Computed values

According to HISS, a Ge vacancy with added 3 H near the interface of pseudomorphic Si0.5Ge0.5 on Si(001) (in the Si0.5Ge0.5, 3.5 Å away from interface 1) (remark: one site in one model; shallow levels aren't counted) has a thermodynamically stable charge state for EF at the Si0.5Ge0.5 valence band maximum of 0.00 e and a stable defect charge state at EF = EC of Si0.5Ge0.5 of -1 e.